Simulation summary

* cubic Ti4Co7Si4 (titanium cobalt silicide) (space group P-43m): r2SCAN formation energy -0.7 eV/atom
* tetragonal Ni4Be2Zn2Si (nickel beryllium zinc silicide) (space group I4mm): r2SCAN formation energy -0.3 eV/atom
* trigonal WPt3Ta3Se6S8 (space group P-3): r2SCAN formation energy -0.8 eV/atom
* monoclinic Ca2HfTiO6 (calcium hafnium titanium oxide) (space group P21/c): PBE0 formation energy -3.4 eV/atom
* orthorhombic HoPd2Ge (holmium palladium germanide) (space group Pnma): r2SCAN formation energy -1.0 eV/atom
* monoclinic NiRuTe4 (nickel ruthenium telluride) (space group P21/c): r2SCAN+rVV10 formation energy -0.3 eV/atom
* tetragonal intermetallic Th5Au2Bi (space group I4/mcm): r2SCAN+rVV10 formation energy -0.5 eV/atom
* orthorhombic Hf3TaC4 (hafnium tantalum carbide) (space group Cmmm): r2SCAN formation energy -1.0 eV/atom
* cubic Dy3Al5O12 (dysprosium aluminum oxide) (space group Ia-3d): r2SCAN formation energy -3.6 eV/atom
* tetragonal Zr3C2N (space group P4/nmm): r2SCAN formation energy -1.3 eV/atom
* monoclinic SnTiAl7Ba16Sb7S40 (space group Cm): HSEsol formation energy -1.6 eV/atom
* LiInTe (space group R-3m): r2SCAN+rVV10 formation energy -0.7 eV/atom
* Ag4Au2In3Ga3O12 (space group C2/m): HSE06 formation energy -1.1 eV/atom
* Y11CuGa20O48 (space group C2): r2SCANh formation energy -2.7 eV/atom
* LaYSeS (space group R3m): PBEsol formation energy -2.0 eV/atom
* orthorhombic LiCl·H2O (space group Cmcm): r2SCAN+rVV10 formation energy -1.5 eV/atom; vs lab value: LiCl(H2O)1 (phase not stated): formation enthalpy = -170.31 kcal/mol (298 K)